baddeleyite-type lutetium oxide fluoride
functional: DD-r2SCANH with spin-orbit coupling
excess of the smallest direct bandgap over the fundamental bandgap at the DD-r2SCANH level: 0.09 eV

wurtzite CdTe [P63mc]
functional: DD-r2SCANH with spin-orbit coupling
excess of the smallest direct bandgap over the fundamental bandgap at the DD-r2SCANH level: 0.00 eV

monazite-type CaSeO4 [P21/c]
functional: DD-r2SCANH with spin-orbit coupling
excess of the smallest direct bandgap over the fundamental bandgap at the DD-r2SCANH level: 0.00 eV

B14Se5 [Cm]
functional: DD-r2SCANH with spin-orbit coupling
excess of the smallest direct bandgap over the fundamental bandgap at the DD-r2SCANH level: 0.20 eV

BiHg3SeS3Br [No. 186]
functional: DD-r2SCANH with spin-orbit coupling
excess of the smallest direct bandgap over the fundamental bandgap at the DD-r2SCANH level: 0.16 eV

Rb2YSbSe2S2 [No. 166]
functional: DD-r2SCANH with spin-orbit coupling
excess of the smallest direct bandgap over the fundamental bandgap at the DD-r2SCANH level: 0.61 eV

ε-gallium monoselenide
functional: DD-r2SCANH with spin-orbit coupling
excess of the smallest direct bandgap over the fundamental bandgap at the DD-r2SCANH level: 0.00 eV

sodium metaniobate [No. 33]
functional: DD-r2SCANH with spin-orbit coupling
excess of the smallest direct bandgap over the fundamental bandgap at the DD-r2SCANH level: 0.00 eV

ilmenite-type TiSnO3 [No. 148]
functional: DD-r2SCANH with spin-orbit coupling
excess of the smallest direct bandgap over the fundamental bandgap at the DD-r2SCANH level: 0.43 eV

magnesium aluminium oxide [No. 31]
functional: DD-r2SCANH
excess of the smallest direct bandgap over the fundamental bandgap at the DD-r2SCANH level: 0.00 eV

strontium hafnium selenide [No. 63]
functional: DD-r2SCANH with spin-orbit coupling
excess of the smallest direct bandgap over the fundamental bandgap at the DD-r2SCANH level: 0.41 eV

AlN [R-3m]
functional: DD-r2SCANH
excess of the smallest direct bandgap over the fundamental bandgap at the DD-r2SCANH level: 0.17 eV